[GW (G0W0@PBE)] Al₄SSe₃ (P3m1): computed smallest direct gap = 3.342 eV
[DFT-PBE] Mo₂ReS₈W (P3m1): magnetic moment per atom = 0.02 μB per atom